Compound  System  Method  Remark  Core-level Ge 2p binding-energy shift (relative to the perfect crystal) [eV]
alpha-quartz GeO2  Al atom occupying a Ge lattice site, charge -1, atom: Ge with 4 O at 1.71 to 1.77 Å, 3.1 Å from the defect  HSE06 ΔSCF on r2SCAN geometries  such values missed their lab check  -0.95